1. NbWO4 [I41md]: r2SCAN+rVV10 DOS within ~0.4 eV of E_F 0.316 states/eV per atom
2. LaLuO3 [C2/m]: PBEsol+D3(BJ) (remark: doubtful: it includes the strain energy of another functional's geometry) E_mix (ref. Lu2O3 and La2O3, both P-3m1) 46.02 meV/atom
3. C2N5Zr7 [P-1], neutral Vac_Zr defect (next to 3 C and 3 N), 28-atom cell, chemical potentials of the pure elements: LDA (remark: doubtful: it includes the strain energy of another functional's geometry) formation enthalpy 6.12 eV
4. NiAs-type PtSn, Ir_Pt defect, 1 in every 16 substituted: PBEsol energy of substitution 0.65 eV